Calculated properties

At the r²SCAN level, SrLa2Si6 (P6/mmm) shows a plasma frequency of 5.25 eV, a Fermi velocity v_F (rms) of 6.33 ×10⁵ m/s, a product of resistivity and mean free path of 11.9 ×10⁻¹⁶ Ω m², a lowest free-carrier plasma energy of 3.48 eV, a maximum Drude plasma frequency of 5.94 eV and a ρ_0λ along the best axis of 9.53 ×10⁻¹⁶ Ω m². According to r2SCAN+rVV10, ruthenium monosulfide (RuS) (P4/nmm) has a plasma frequency of 3.66 eV, a Fermi velocity v_F (rms) of 5.65 ×10⁵ m/s, a product of resistivity and mean free path of 21.1 ×10⁻¹⁶ Ω m², a lowest free-carrier plasma energy of 1.71 eV, a maximum Drude plasma frequency of 4.32 eV and a ρ_0λ along the best axis of 15.2 ×10⁻¹⁶ Ω m². According to r²SCAN, Ta8Nb2Au (C2/m) has a plasma frequency of 4.56 eV, a Fermi velocity v_F (rms) of 4.24 ×10⁵ m/s, a product of resistivity and mean free path of 10.7 ×10⁻¹⁶ Ω m², a lowest free-carrier plasma energy of 3.60 eV, a maximum Drude plasma frequency of 5.59 eV and a ρ_0λ along the best axis of 7.13 ×10⁻¹⁶ Ω m². According to r²SCAN, NiPt3 (Pmmn) has a plasma frequency of 5.24 eV, a Fermi velocity v_F (rms) of 3.70 ×10⁵ m/s, a product of resistivity and mean free path of 7.69 ×10⁻¹⁶ Ω m², a lowest free-carrier plasma energy of 4.37 eV, a maximum Drude plasma frequency of 5.88 eV and a ρ_0λ along the best axis of 6.08 ×10⁻¹⁶ Ω m².